[transition-state theory on rev-vdW-DF2//r2SCAN+rVV10 (no better than guessing on published processes)] Mo(110) (clean) vs. a-HfO2 (6.7 OH nm⁻²), initial uptake of tetrakis(dimethylamido)hafnium after the inhibitor pyridine (100 Pa; a layer with a one-molecule gap in each cell wherever it stays), precursor at 10 Pa (remark: this method missed its lab check on sticking probabilities; first steps on ideal surfaces, not a film's selectivity; one patch of a glass that a learned potential made; this approach missed its lab check on selectivity; uptake on Mo(110) may be too high): log10 of the uptake rate on Mo(110) over that on HfO2 (150 °C) = -13.7, log10 of the uptake rate on Mo(110) over that on HfO2 (250 °C) = -13.0, log10 of the uptake rate on Mo(110) over that on HfO2 (350 °C) = -12.3